First-principles data

Nb7C3N4 [P-6m2] by r2SCAN-L (remark: doubtful: it includes the strain energy of another functional's geometry) → formation energy -0.89 eV/atom
Ba2FeNbO6 [Fm-3m], neutral missing Fe atom, pure-element reservoirs, 40-atom supercell by r2SCAN meta-GGA (remark: not the ground state) → formation energy 7.99 eV
Ti5WRu6, (001) film, about 13 Å thick ({110} on the underlying cubic axes), with Ir for the outermost Ru by GGA-PBEsol → calculated band gap 0.00 eV
In3AlGaP5 [C2221] by RS-DDH → calculated band gap 1.83 eV
CdHg7S3Te5 [P1] by HSE12 → calculated widest gap near the Fermi level 0.349 eV, calculated gap between filled and empty levels 0.349 eV
(11-20) V3Ru3Ga2 surface [R3m], 8.4 Å slab by r2SCAN meta-GGA → density of states within about 0.2 eV of the Fermi level 0.731 states/eV per atom
ZrTiNi4Si12 [C2/m] by HSE06 hybrid DFT (remark: doubtful: it includes the strain energy of another functional's geometry) → energy of mixing from TiNi2Si6 and ZrNi2Si6 in the Immm structure 10.24 meV/atom
MgRhPtAl [F-43m], Cu substituting for Rh, 1 in every 8 substituted by GGA-PBEsol → density of states within about 0.4 eV of the Fermi level 0.392 states/eV per atom
Fe2Ga2S5 [P6_3/mmc] by DFT-LDA (remark: not the ground state; doubtful: it includes the strain energy of another functional's geometry) → formation energy -0.58 eV/atom
MnPt4Ni5 [P4/m] by SevenNet-l3i5 (machine-learned potential) → bulk modulus 153 GPa
Zr4Fe2As3 [Amm2] by HSE06 hybrid DFT → density of states within about 0.4 eV of the Fermi level 0.371 states/eV per atom, spin polarisation near the Fermi level 0.66 %, largest spin moment on one atom 2.900 μB
(1 1 0) HfIrCoAl surface [F-43m], 4.3 Å slab by HISS → density of states within about 0.2 eV of the Fermi level 0.289 states/eV per atom, spin polarisation near the Fermi level 15.72 %, largest spin moment on one atom 1.708 μB